Computed values

According to r²SCAN, Hf on Si's site next to O on N's site in beta-Si3N4 (P63/m) (charge -3, on the N site with 3 Si at 1.73 to 1.74 Å) (remark: such values missed their lab check) has an initial-state N 1s binding-energy shift from the perfect crystal (mean over 2 atoms 2.5 Å from the defect's centre) of -2.30 eV, an initial-state N 1s binding-energy shift from the perfect crystal (mean over 2 atoms 2.8 Å from the defect's centre) of -1.80 eV, an initial-state N 1s binding-energy shift from the perfect crystal (one atom 3.0 Å from the defect's centre) of -2.13 eV, an initial-state N 1s binding-energy shift from the perfect crystal (one atom 3.2 Å from the defect's centre) of -1.01 eV, an initial-state N 1s binding-energy shift from the perfect crystal (mean over 2 atoms 3.3 Å from the defect's centre) of -1.86 eV and an initial-state N 1s binding-energy shift from the perfect crystal (one atom 3.7 Å from the defect's centre, the lower in value of 2 sorts there) of -1.46 eV.

At the r²SCAN level, a complex of a Sc dopant on a Ga site and a F dopant on a N site in wurtzite gallium(III) nitride (q = 0) (remark: such values missed their lab check) shows an initial-state N 1s binding-energy shift from the perfect crystal (one atom 3.5 Å from the defect's centre, the higher in value of 2 sorts there) of 0.00 eV, an initial-state N 1s binding-energy shift from the perfect crystal (one atom 3.6 Å from the defect's centre) of 0.29 eV and an initial-state N 1s binding-energy shift from the perfect crystal (one atom 3.7 Å from the defect's centre) of -0.33 eV.

At the r²SCAN level, a complex of a S dopant on a N site and a Ge dopant on an Al site in w-aluminum nitride (q = -2) (remark: such values missed their lab check) shows an initial-state N 1s binding-energy shift from the perfect crystal (one atom 2.5 Å from the defect's centre) of -1.65 eV, an initial-state N 1s binding-energy shift from the perfect crystal (one atom 2.8 Å from the defect's centre) of -2.72 eV, an initial-state N 1s binding-energy shift from the perfect crystal (one atom 2.9 Å from the defect's centre) of -1.99 eV, an initial-state N 1s binding-energy shift from the perfect crystal (one atom 3.2 Å from the defect's centre) of -0.73 eV, an initial-state N 1s binding-energy shift from the perfect crystal (one atom 3.7 Å from the defect's centre) of -0.57 eV and an initial-state N 1s binding-energy shift from the perfect crystal (one atom 4.0 Å from the defect's centre) of -0.67 eV.

At the r²SCAN level, a complex of a Mg dopant on a B site and a C dopant on a N site in zinc-blende boron nitride (q = 0) (remark: such values missed their lab check) shows an initial-state N 1s binding-energy shift from the perfect crystal (mean over 3 atoms 2.4 Å from the defect's centre) of -1.48 eV and an initial-state N 1s binding-energy shift from the perfect crystal (mean over 3 atoms 3.0 Å from the defect's centre) of 0.66 eV.